{"formula": "monoclinic (P21/c) Hf0.5Zr0.5O2 with Mg on 6.25% of the cation sites and W on 6.25% of the cation sites", "case": "stress-free, one quasi-random Hf14Zr14Mg2W2O64 cell", "xc": "r2SCAN+rVV10", "mean Bader charge of Mg [e]": 1.77, "mean Bader charge of Hf [e]": 2.72, "mean Bader charge of Zr [e]": 2.68, "mean Bader charge of W [e]": 3.14, "mean Bader charge of O [e]": -1.33}